{"compound": "YTaBr2Cl6", "space_group": "P1", "method": "PBE+D3(BJ)", "mean distance from Br to its nearest neighbour [Å]": 2.570}
{"compound": "ordered Hf0.5Ti0.5Br4", "space_group": "P2", "method": "PBE+D3(BJ)", "mean distance from Br to its nearest neighbour [Å]": 2.500}
{"compound": "YTaBr5Cl3", "space_group": "P1", "method": "PBE+D3(BJ)", "mean distance from Br to its nearest neighbour [Å]": 2.590}
{"compound": "Cs4BiNbBr3Cl9", "space_group": "Cm", "method": "PBE", "mean distance from Br to its nearest neighbour [Å]": 2.667, "mean distance from Cl to its nearest neighbour [Å]": 2.576}
{"compound": "Cs3P2Br4Cl5", "space_group": "P1", "method": "r²SCAN", "mean distance from Br to its nearest neighbour [Å]": 2.540}
{"compound": "Cs2LiSbIBr5", "space_group": "Cm", "method": "PBE", "mean distance from Br to its nearest neighbour [Å]": 2.669, "mean distance from I to its nearest neighbour [Å]": 2.951}